First-principles data

We ran r2SCAN on Li4HfGeO6 (space group C2) and found that its nearest-neighbour Ge–O distance is 1.91 Å, its nearest-neighbour Li–O distance is 2.00 Å and its nearest-neighbour Hf–O distance is 2.07 Å. We ran r2SCAN+rVV10 on Cs2SnI5Cl (space group I4mm) and found that its electron effective mass m* is 0.27 mₑ. When C3H5ClCu2N4S (space group C2/c) is calculated with r2SCAN+rVV10, the C44 is 9.3 GPa, the C55 is 17.5 GPa, the C66 is 15.6 GPa, the C15 is -3.3 GPa, the C25 is -5.5 GPa and the C35 is 8.2 GPa. When La9In3O2 (space group P-3m1) is calculated with r2SCAN (remark: metallic, and in good metals electrons carry most of the heat), the Pugh's ratio B/G is 1.86, the speed of sound (longitudinal) is 3.61 km/s, the shear sound velocity is 2.02 km/s, the Debye-averaged speed of sound is 2.25 km/s, the θ_D is 219 K and the minimum lattice thermal conductivity is 0.45 W/m-K. We ran r2SCAN on V4Ir5Zn (space group P4/mmm) and found that its magnitude of the V spin magnetic moment with spin-orbit coupling is 0.72 μ_B. We ran r2SCAN on Sc2ZrP2 (space group P4/mbm) and found that its ω_p is 2.55 eV, its rms Fermi velocity ⟨v_F²⟩^(1/2) is 2.68 ×10⁵ m/s, its resistivity–mean free path product (ρλ) is 22.4 ×10⁻¹⁶ Ω m², its minimum plasma frequency is 2.25 eV, its maximum plasma frequency is 3.06 eV and its figure of merit ρλ along the optimal transport axis is 15.8 ×10⁻¹⁶ Ω m². When maslovite (BiPtTe) is calculated with r2SCAN+rVV10, the number of 6s electrons per bismuth atom in filled states is 1.9, the DOS-weighted average of E − E_F over occupied Bi 6s states is -11.30 eV, the number of 6p electrons per bismuth atom in filled states is 3.0, the DOS-weighted average of E − E_F over occupied Bi 6p states is -3.73 eV, the number of 5d electrons per platinum atom in filled states is 9.0 and the DOS-weighted average of E − E_F over occupied Pt 5d states is -3.79 eV. When Ti6Al2P (space group P-62m) is calculated with r2SCAN, the C11 is 237 GPa, the C12 is 75.4 GPa, the C13 is 100 GPa, the C33 is 178 GPa and the C44 is 96.9 GPa. When RuPd2Pt2 (space group R-3m) is calculated with r2SCAN, the shear modulus μ is 76.0 GPa, the Young's modulus is 206 GPa, the Poisson's coefficient ν is 0.36, the D_calc is 15.8 g/cm^3, the bulk modulus −V(∂P/∂V) is 241 GPa and the universal elastic anisotropy (A_U) is 0.61. We ran r2SCAN+rVV10 on LaScTe2 (space group R-3m) and found that its mean Bader basin volume V_Bader of La is 24.8 Å3, its mean Bader basin volume V_Bader of Sc is 12.7 Å3 and its mean Bader basin volume V_Bader of Te is 39.6 Å3. We ran r2SCAN on Fe3Ni4 (space group Immm) and found that its C11 is 334 GPa, its C12 is 167 GPa, its C13 is 83.4 GPa, its C22 is 290 GPa, its C23 is 172 GPa and its C33 is 296 GPa. We ran r2SCAN+rVV10 on Ba2In2Bi3 (space group C2/m) and found that its mean Bader basin volume V_Bader of Ba is 30.7 Å3, its mean Bader basin volume V_Bader of In is 30.3 Å3 and its mean Bader basin volume V_Bader of Bi is 46.5 Å3. We ran r2SCAN on Ti12NiAl3 (space group P4/mmm) and found that its principal EFG component V_zz at the Ni site is -1.76 ×10²¹ V/m², its nickel electric field gradient (EFG) asymmetry parameter is 0.23, its magnitude of C_Q(Ni) is 6.89 MHz and its highest NQR transition frequency for Ni is 3.47 MHz. We ran r2SCAN+rVV10 on C8H5BF3IO4 (space group P-1) and found that its principal EFG component V_zz at the B site is 2.91 ×10²¹ V/m², its boron electric field gradient (EFG) asymmetry parameter is 0.41, its magnitude of C_Q(B) is 2.85 MHz, its highest NQR transition frequency for B is 1.47 MHz, its principal EFG component V_zz at the I site is -146 ×10²¹ V/m² and its iodine electric field gradient (EFG) asymmetry parameter is 0.85. We ran r2SCAN on Ca3HfPd4 (space group P4/mmm) and found that its DOS at E_F is 0.44 per eV per atom. When CaScBi2 (space group R-3m) is calculated with r2SCAN+rVV10, the C11 is 65.6 GPa, the C12 is 30.4 GPa, the C13 is 44.3 GPa, the C33 is 60.8 GPa, the C44 is 33.8 GPa and the C14 is 18.9 GPa. We ran r2SCAN on NpP2IO8 (space group P-1) and found that its iodine site moment is 0.08 μ_B. When Sr12Ag6Al (space group Im-3) is calculated with r2SCAN, the mean Bader basin volume V_Bader of Sr is 27.8 Å3, the mean Bader basin volume V_Bader of Ag is 45.0 Å3 and the mean Bader basin volume V_Bader of Al is 77.1 Å3. When Na2Mn2TiS6 (space group C2/m) is calculated with r2SCAN, the mean Bader basin volume V_Bader of Na is 9.3 Å3, the mean Bader basin volume V_Bader of Mn is 10.2 Å3, the mean Bader basin volume V_Bader of Ti is 8.8 Å3 and the mean Bader basin volume V_Bader of S is 28.4 Å3. When HfSnO4 (space group I41/a) is calculated with r2SCAN, the V/N is 11 Å^3/atom. We ran r2SCAN on Ca2VN3 (space group C2/c) and found that its number of 3d electrons per vanadium atom in filled states is 3.2, its vanadium 3d band centre (filled states only, valence band top at zero) is -2.87 eV, its number of 2p electrons per nitrogen atom in filled states is 4.4 and its nitrogen 2p band centre (filled states only, valence band top at zero) is -2.07 eV. We ran r2SCAN on WO3 (space group Cmcm) and found that its r2SCAN-calculated gap in the absence of spin-orbit effects is 1.90 eV. Experimentally, WO3 (P21/c) has a band gap of 2.7 eV (n-type). When Rb2SrCr3H12 (space group R-3m) is calculated with r2SCAN, the nearest-neighbour Cr–H distance is 1.72 Å, the nearest-neighbour Sr–H distance is 2.41 Å and the nearest-neighbour Rb–H distance is 2.75 Å. We ran r2SCAN on CrPd5Au2 (space group I4/mmm) and found that its logarithmic derivative of the magnetic moment with respect to volume is 0.44 and its bulk modulus −V(∂P/∂V) is 168 GPa. When MnInAlTe4 (space group I-4) is calculated with r2SCAN+rVV10, the mean Bader basin volume V_Bader of Mn is 17.4 Å3, the mean Bader basin volume V_Bader of In is 24.2 Å3, the mean Bader basin volume V_Bader of Al is 8.6 Å3 and the mean Bader basin volume V_Bader of Te is 45.5 Å3. We ran r2SCAN on PbMgNpO6 (space group P-31c) and found that its magnitude of the Np spin magnetic moment with spin-orbit coupling is 0.94 μ_B. When BiCd2O2(AsO4) (space group Cmc21) is calculated with r2SCAN, the principal EFG component V_zz at the As site is -1.60 ×10²¹ V/m², the arsenic electric field gradient (EFG) asymmetry parameter is 0.96, the magnitude of C_Q(As) is 12.0 MHz and the highest NQR transition frequency for As is 6.88 MHz. When Ti3Ni2Pd2Sb4 (space group Pm) is calculated with r2SCAN, the C44 is 44.8 GPa, the C55 is 45.7 GPa, the C66 is 50.9 GPa, the C15 is -2.0 GPa, the C25 is -4.5 GPa and the C35 is -2.5 GPa. We ran r2SCAN shifted to the HSE06 gap on KBiF6 (space group P42/mcm) and found that its ordinary-ray index of refraction at a wavelength of 589 nm is 1.49 and its n (E ∥ c, λ = 589 nm) is 1.48. When KC6HO4Cl2·2H2O (space group P21/c) is calculated with r2SCAN+rVV10, the number of 3p electrons per potassium atom in filled states is 6.0, the potassium 3p band centre (filled states only, valence band top at zero) is -11.74 eV, the number of 1s electrons per hydrogen atom in filled states is 0.4, the hydrogen 1s band centre (filled states only, valence band top at zero) is -7.75 eV, the number of 2p electrons per carbon atom in filled states is 2.2 and the carbon 2p band centre (filled states only, valence band top at zero) is -5.93 eV. We ran r2SCAN+U on KPbPuCl6 (space group P42nm) and found that its magnitude of the Pu spin magnetic moment with spin-orbit coupling is 4.56 μ_B and its total spin magnetic moment with spin-orbit coupling is 4.85 μB per formula unit. We ran r2SCAN on Ba3Sr3Ag4 (space group Amm2) and found that its V/N is 38 Å^3/atom.